DFT results

ZnRhCuSi [F-43m] by r2SCAN => ΔH_f -0.15 eV per atom
SrLaPSe [R3m], -0.8% biaxial strain in the (0001) plane by HSE06 => computed bandgap energy 1.56 eV